{"compound": "CuMoO4", "space_group": "C2/c", "method": "DFT-PBEsol", "formation energy [eV per atom]": -1.5, "experiment": "CuMoO4 (P-1): formation enthalpy -1.63 eV/atom (298 K)"}
{"compound": "trigonal CaSbAsO6", "space_group": "P312, #149", "method": "hybrid DFT (HSE06)", "remark": "doubtful: it includes the strain energy of another functional's geometry", "formation energy [eV per atom]": -1.9}
{"compound": "orthorhombic ZrSe5 (zirconium selenide)", "space_group": "Cmcm, #63", "method": "SevenNet-l3i5 (machine-learned potential)", "remark": "doubtful: it includes the strain energy of another functional's geometry", "formation energy [eV per atom]": -0.6}
{"compound": "tetragonal CuIn3P2Te2", "space_group": "P-4m2, #115", "method": "DFT (LDA)", "formation energy [eV per atom]": -0.2}
{"compound": "monoclinic TaPtSe3Te", "space_group": "Cm, #8", "method": "MS-B86bl", "remark": "doubtful: it includes the strain energy of another functional's geometry", "formation energy [eV per atom]": -0.4}
{"compound": "rhombohedral intermetallic Sc3VRu4", "space_group": "R-3m, #166", "method": "PET-OMat-S (machine-learned potential)", "formation energy [eV per atom]": -0.5}
{"compound": "monoclinic HgMnF6 (mercury manganese fluoride)", "space_group": "C2/m, #12", "method": "r²SCAN+rVV10", "formation energy [eV per atom]": -2.3}
{"compound": "cubic intermetallic Ti2CrRu", "space_group": "Fm-3m, #225", "method": "RPA@PBEsol", "remark": "doubtful: it includes the strain energy of another functional's geometry", "formation energy [eV per atom]": -0.3}
{"compound": "trigonal Ti4TaCrC4 (titanium tantalum chromium carbide)", "space_group": "P3m1, #156", "method": "DFT-PBEsol", "formation energy [eV per atom]": -0.6}
{"compound": "rhombohedral Cd7ZnSeTe7", "space_group": "R3m, #160", "method": "MACE-MPA-0 (machine-learned potential)", "formation energy [eV per atom]": -0.5}
{"compound": "hexagonal NbS (niobium sulfide)", "space_group": "P-6m2, #187", "method": "optB86b-vdW", "remark": "doubtful: it includes the strain energy of another functional's geometry", "formation energy [eV per atom]": -1.1}
{"compound": "trigonal Co5Ni2Si2Ge2", "space_group": "P3m1, #156", "method": "DFT (r2SCAN)", "formation energy [eV per atom]": -0.2}
{"compound": "rhombohedral intermetallic Ru2CuAl4", "space_group": "R-3m, #166", "method": "DFT-PBEsol", "formation energy [eV per atom]": -0.5}
{"compound": "rhombohedral GeSb2Se2Te2", "space_group": "R-3m, #166", "method": "DFT (r2SCAN)", "formation energy [eV per atom]": 0.1}
{"compound": "orthorhombic intermetallic TiNbNi2Cu", "space_group": "Ama2, #40", "method": "DFT (r2SCAN)", "formation energy [eV per atom]": -0.2}
{"compound": "tetragonal intermetallic LiPtPd2", "space_group": "P4/mmm, #123", "method": "MS-PBEl", "formation energy [eV per atom]": -0.3}
{"compound": "monoclinic Mg2TeSe5", "space_group": "C2/c, #15", "method": "DFT-PBEsol", "formation energy [eV per atom]": -0.5}
{"compound": "NiGe", "space_group": "C2/m", "method": "PET-OMat-S (machine-learned potential)", "formation energy [eV per atom]": -0.2}
{"compound": "Ta6SiC2", "space_group": "P-6", "method": "r²SCAN+rVV10", "remark": "doubtful: it includes the strain energy of another functional's geometry", "formation energy [eV per atom]": -0.2}
{"compound": "trigonal AlIn2N2P", "space_group": "P3m1, #156", "method": "DFT (r2SCAN)", "formation energy [eV per atom]": -0.3}
{"compound": "trigonal IrC6N6H3", "space_group": "P-31m, #162", "method": "hybrid DFT (HSE06)", "formation energy [eV per atom]": 0.2}
{"compound": "rhombohedral Zn2Ga3AlO8 (zinc gallium aluminum oxide)", "space_group": "R-3m, #166", "method": "DFT (r2SCAN)", "formation energy [eV per atom]": -2.3}
{"compound": "orthorhombic CsPbBr3", "space_group": "Pnma, #62", "method": "r²SCAN-L", "formation energy [eV per atom]": -1.6}
{"compound": "Mo2Pd2GeSi", "space_group": "Pmc21", "method": "hybrid DFT (HSE06)", "formation energy [eV per atom]": -0.3}
{"compound": "monoclinic intermetallic WPt2Ni2", "space_group": "C2/m, #12", "method": "DFT-PBEsol", "formation energy [eV per atom]": -0.2}
{"compound": "hexagonal MnPtGe (manganese platinum germanide)", "space_group": "P63/mmc, #194", "method": "DFT-PBEsol", "formation energy [eV per atom]": -0.3}
{"compound": "tetragonal intermetallic WCoNi2Al4", "space_group": "P4/mmm, #123", "method": "DFT (LDA)", "remark": "doubtful: it includes the strain energy of another functional's geometry", "formation energy [eV per atom]": -0.4}
{"compound": "monoclinic LiC2Se2", "space_group": "C2/m, #12", "method": "DFT (r2SCAN)", "formation energy [eV per atom]": 0.0}
{"compound": "trigonal intermetallic Nb4IrRhAl6", "space_group": "P-3m1, #164", "method": "DFT (r2SCAN)", "formation energy [eV per atom]": -0.7}
{"compound": "monoclinic Mo2Ni2Ge3Si", "space_group": "Pm, #6", "method": "DFT-PBEsol", "formation energy [eV per atom]": -0.2}
{"compound": "orthorhombic Zn8SeTe7", "space_group": "Pmm2, #25", "method": "DFT (LDA)", "remark": "doubtful: it includes the strain energy of another functional's geometry", "formation energy [eV per atom]": -0.4}
{"compound": "tetragonal La2MnIr4As3 (lanthanum manganese iridium arsenide)", "space_group": "P-4m2, #115", "method": "DFT-PBEsol", "remark": "not the ground state", "formation energy [eV per atom]": -0.7}